{"formula": "MgScIr4", "sg": "F-43m, cubic", "xc": "r2SCAN meta-GGA", "frequency of the lowest Γ-point optical mode (negative values denote imaginary frequencies) [cm^-1]": -31.37}